Computed values

Q: What does DFT (r2SCAN) give for LiZr3In4 in I4/mmm (spin-orbit: if heavy)?
A: The logarithmic average phonon frequency ω_log in r2SCAN, including any spin-orbit correction is 13.7 meV and the electron–phonon coupling constant times mean square phonon energy (r2SCAN, including any spin–orbit correction) is 78 meV².

Q: What does r2SCAN+rVV10 give for the (010) surface of KSbS2 in P21/c?
A: The surface energy γ is 0.29 J m-2.

Q: What does DFT (r2SCAN) give for Ge4Hf4ScTa in P4/m, #83?
A: The highest Γ-point phonon frequency without LO–TO splitting is 291 cm-1, the min. optical phonon freq. is 88 cm-1 and the frequency of Sc vibrating in phase with its periodic images is 238 cm-1.

Task: estimate the r2SCAN0, of the electrons alone, at long wavelengths result for alpha′H-dicalcium silicate.
Answer: n_max − n_min 0.031 and refractive index 1.680
As measured, it has a size of the birefringence of 0.012 (γ) and a refractive index of 1.655 (γ, greatest principal value, clinker mineral).

Task: estimate the r2SCANh result for Mg2O4Zr in C2/m, #12 (remark: without LO-TO splitting).
Answer: highest-frequency Γ mode without LO–TO splitting 732 cm-1

Task: estimate the DFT (r2SCAN) result for Na9ScMo6O24 in R-3.
Answer: modulus of rigidity 16 GPa and Young's modulus of elasticity 41 GPa

Task: estimate the r2SCAN+rVV10 result for Sn3SrTe4 in R-3m, #166.
Answer: theoretical min. direct gap 0.40 eV

Task: estimate the anisotropic Eliashberg theory in r2SCAN result for Sc5As4S in Immm.
Answer: anisotropic Eliashberg T_c (r2SCAN, with any spin-orbit correction) 0.0 K

Task: estimate the DFT (r2SCAN) result for C3Ti5V in C2/m, #12.
Answer: heat of formation -0.69 eV/atom

Q: What does DFT (r2SCAN) give for NiIrO4 in Cmmm?
A: The net magnetization is 0.00 Bohr magnetons per atom.

Task: estimate the hybrid DFT (HSE06) result for KLaTe2 in R-3m, #166.
Answer: theoretical min. direct gap 2.85 eV, theoretical E_g^SOC 1.96 eV, density 4.58 g/cm3 and E_hull (compound itself excluded from the hull) -97 meV/atom

Q: What does DFT (r2SCAN) give for the (201) surface of Y2Au2In in P4/mbm?
A: The electron work function is 3.47 eV.

Task: estimate the r2SCAN+rVV10 result for AuGeTe in Pca2_1, #29.
Answer: heat of formation -0.03 eV/atom

Q: What does r2SCAN+rVV10 give for CaY3 in P-6m2, #187?
A: The modulus of rigidity is 21 GPa and the Young's modulus of elasticity is 52 GPa.

Task: estimate the r2SCAN+rVV10 result for FeAl2S4 in P-3m1.
Answer: heat of formation -1.01 eV/atom

Task: estimate the r2SCAN, at 300 K with vibrations result for Mg3Se4Zn in P-43m, #215.
Answer: V(300 K) from r2SCAN with phonon contributions 25.59 Å^3/atom